Simulation summary

Calculations on the aqueous oxidation of the Si-H bond of Si(SiH3)3-H (a cluster model of silicon) by H2O2 with NH3 (3 additional explicit water molecules, 1 M preassociated etchant, stepwise oxidation) with PBE0-D3(BJ)/SMD//B3LYP-D4 (remark: this method missed its lab check) yield a free energy of activation ΔG_act (25 °C, max. rise from reactants or any prior minimum) of 109.4 kJ/mol and a per-bond log10 TST rate (rate in s⁻¹) for 1 M preassociated etchant at T = 25 °C of -6.4.

With ωB97M-V/C-PCM//B3LYP-D4, we obtain for the oxidative attack of H₂O₂ on the Si–Ge bond of the SiH(SiH₃)₂–GeH₃ cluster model of SiGe in water (microsolvated by 3 additional H2O, c(etchant) = 1 mol/L, oxidation in multiple steps) (remark: this method missed its lab check; ωB97M-V's barriers for Ge and SiGe are far above those from measured etch rates) a free energy of activation ΔG_act (25 °C, max. rise from reactants or any prior minimum) of 144.6 kJ/mol and a log10(k_Eyring/s⁻¹) per bond at 25 °C with 1 mol/L etchant of -12.5.

Calculations on the aqueous cleavage of the Si-N bond of Si(OH)3-NHSiF3 (a cluster model of silicon nitride) by water (3 further explicit waters, in pure water, associative path) with r2SCAN-D4/SMD//B3LYP-D4 (remark: this method missed its lab check; ωB97M-V's Si-N barriers are far below those from measured etch rates) yield a free energy of activation ΔG_act (25 °C, max. rise from reactants or any prior minimum) of 70.1 kJ/mol and a base-10 logarithm of the per-bond Eyring rate (s⁻¹) in neat water at 25 °C of 0.5.

Calculations on aqueous Si–O bond cleavage by H2O, assisted by H₂SO₄, in the low-k organosilicate model cluster Si(OSiH₃)₂(CH₃)-OSiH₃ (associative alternative to the most favorable pathway found, 1 M etchant as a preformed complex, 3 added explicit waters) with r2SCAN-D4/SMD//B3LYP-D4 (remark: this method missed its lab check) yield a free energy of activation ΔG_act (25 °C, max. rise from reactants or any prior minimum) of 97.8 kJ/mol.

With ωB97M-V/C-PCM//B3LYP-D4, we obtain for the cleavage of the Si–Ge bond by aqueous OH⁻ in the SiH₂(OH)-Ge(GeH₃)₃ cluster model of SiGe (3 additional explicit H₂O, etchant at 1 mol L⁻¹, associative reaction path) (remark: this method missed its lab check; ωB97M-V's barriers for Ge and SiGe are far above those from measured etch rates) a free energy of activation ΔG_act (25 °C, max. rise from reactants or any prior minimum) of 51.5 kJ/mol and a log10(k_Eyring/s⁻¹) per bond at 25 °C with 1 mol/L etchant of 3.8.

Calculations on HF₂⁻-induced splitting of the B–O bond in the borosilicate glass model B(OH)₂-OSi(OH)₃ under aqueous conditions (associative alternative to the lowest reaction path identified, at 1 M etchant with 3 more explicit waters) with PBE0-D3(BJ)/SMD//B3LYP-D4 (remark: this method missed its lab check) yield a free energy of activation ΔG_act (25 °C, max. rise from reactants or any prior minimum) of 41.4 kJ/mol.

With r2SCAN-D4/SMD//B3LYP-D4, we obtain for SiF₃–CH₃ + HF (aqueous Si–C cleavage, low-k organosilicate cluster model) (1 further explicit water, etchant at 1 mol/L, associative path) (remark: this method missed its lab check) a free energy of activation ΔG_act (25 °C, max. rise from reactants or any prior minimum) of 127.0 kJ/mol and a log10(k_Eyring/s⁻¹) per bond at 25 °C with 1 mol/L etchant of -9.5.

With ωB97M-V/SMD//B3LYP-D4, we obtain for the aqueous cleavage of the Si-Si bond of Si(OH)-Si at a corner of a ten-atom cage cut from silicon and capped with H, as on a (111) face (a cluster model of silicon) by water (+3 explicit H2O, pure H2O, associative) (remark: this method missed its lab check) a free energy of activation ΔG_act (25 °C, max. rise from reactants or any prior minimum) of 102.5 kJ/mol and a base-10 logarithm of the per-bond Eyring rate (s⁻¹) in neat water at 25 °C of -5.2.